Computed values

[HSE12s] LaY2In [#123]: bulk modulus = 38 GPa
[PET-OMAD-S+D3(BJ) (machine-learned potential)] HfOsIrAl [F-43m]: bulk modulus = 243 GPa
[PBEsol] K4Pd2TeSe3 [#8]: bulk modulus = 28 GPa
[SevenNet-l3i5 (machine-learned potential)] YNi2Zn [#166]: bulk modulus = 101 GPa
[SevenNet-0 (machine-learned potential)] VPt5 [#65]: bulk modulus = 228 GPa
[SevenNet-0 (machine-learned potential)] Ti2AgAl3 [#166]: bulk modulus = 117 GPa
[rVV10] WTlOIBr3 [#8]: bulk modulus = 33 GPa
[PBEsol] Sc2Ni2Sn [#71]: bulk modulus = 116 GPa